When monoclinic ZrSn₃Te₇S (space group Pm, no. 6) is calculated with r²SCAN+D3(BJ), the electronic DOS in a window of about ±0.4 eV centered on the Fermi energy is 0.491 states/eV per atom.
We ran r2SCAN on Zn_Ga in tetragonal GaAl₄As₂Sb₃ (space group I-4m2, no. 119) (1 in 5) and found that its substitution energy is 0.66 eV.
We ran r2SCAN on neutral v_Po (site 1 of 3) in monoclinic Rb₂Po₃ (space group Cc, no. 9) (30-atom cell, Rb-rich) and found that its formation energy E_f is -0.47 eV.
When hexagonal Zr₃Co₂Cu₃ (space group P-62m, no. 189) is calculated with HSE06, the theoretical electronic band gap is 0.00 eV.